Simulation summary

PH adsorbed on RuAl(110) exposing both Al and Ru atoms / rev-vdW-DF2 / shortest interfacial P–Ru bond, adsorbate P to surface Ru 2.31 Å / shortest interfacial P–Al bond, adsorbate P to surface Al 2.55 Å / P–H bond length in the adsorbate 1.47 Å